DFT results

According to HSE12, MgTiAu$_{4}$(1 0 1) surface in P4/mmm (12.7 Å thick) has a work function of 4.52 eV.

At the PET-OMAD-S (machine-learned potential) level, a neutral Pd vacancy ($\mathrm{V_{Pd}}$) (next to 2 Bi, 8 Pd and 2 Ti) in TiPd$_{6}$Bi in P4/mmm (vs. pure elements, 32 atoms/cell) shows a defect formation energy of 1.54 eV.